DFT results

Within PBE+D3(BJ), AgInCl4 [C2/m] is found to have a unit-cell parameter a of 11.84 Å, a lattice parameter b of 3.822 Å, a cell parameter along the c axis of 6.820 Å, a density ρ of 4.014 g/cm³, a nearest-neighbor distance averaged over all atoms of 2.565 Å and a lattice parameter β (conventional cell) of 102.3 degrees.
A bismuth-for-niobium substitution (BiNb) in NbWSe2Te2 [P3m1, No. 156] (1 of 4 replaced) was studied in PBE+D3(BJ), where its unit-cell parameter a equals 3.503 Å, its cell parameter along the c axis equals 13.32 Å, its average nearest-neighbor distance at the 6-coordinate dopant site equals 2.914 Å and its change in average atomic volume equals 3.792 %.